Simulation summary

BeGeN2 (I-42d) was studied in PET-OMat-S (machine-learned potential), where its shear modulus (VRH average) equals 138.5 GPa, its polycrystalline Young's modulus (Hill) equals 334.4 GPa, its C11 equals 306.4 GPa, its C12 equals 130.8 GPa, its C13 equals 127.0 GPa and its C33 equals 328.6 GPa.

HgCd3O4 (Pmmm) (-1.5% uniaxial strain along [010]) was studied in PET-OMat-S (machine-learned potential), where its frequency of the lowest Γ-point optical mode (negative values denote imaginary frequencies) equals 54.84 cm^-1.